{"compound": "AlPt2Mg (1 1 0)", "space_group": "P4/mmm, no. 123", "system": "10.2-Å-thick slab", "method": "HSE06", "electron work function [eV]": 4.50}
{"compound": "MgBa2F6 (1 0 0)", "space_group": "I4/mmm, no. 139", "system": "4.0-Å-thick slab", "method": "optPBE-vdW", "ionization energy [eV]": 8.23}
{"compound": "ZnNi2Mo (1 1 0)", "space_group": "P4/mmm, no. 123", "system": "11.1-Å-thick slab", "method": "r2SCAN", "electron work function [eV]": 4.44}
{"compound": "Al3PAs2", "space_group": "Imm2", "system": "(010) surface, 17.9 Å film", "method": "r2SCAN", "specific surface energy [J m-2]": 0.87}